Calculations on intermetallic CoPt2Pd3 (#155) with SevenNet-0 (machine-learned potential) yield a volume of 14.9 Å³ per atom.

Calculations on intermetallic Nb3Ru6AlAg2 (#71) with MACE-MPA-0 (machine-learned potential) yield a formation energy of -0.10 eV per atom.

Calculations on CuGa2PS2 (#119) with DFT-PBEsol yield an elastic constant C13 of 67.92 GPa, an elastic constant C33 of 120.9 GPa, an elastic constant C44 of 53.79 GPa, a Poisson's ratio (Hill average) of 0.293, a longitudinal speed of sound in a polycrystal of 5.687 km/s and a transverse speed of sound in a polycrystal of 3.075 km/s.

Calculations on CaRuCoO6 (calcium ruthenium cobalt oxide) (#162) with DFT-HSE06 (remark: doubtful: the cells may be in different spin or electronic states, so their differences needn't come from the stated change) yield a largest spin moment on one atom of 1.294 μB.